First-principles data

We ran r²SCAN+rVV10 on LiNa2Sb (P6_3/mmc, No. 194) and found that its ΔHf is -0.63 eV per atom.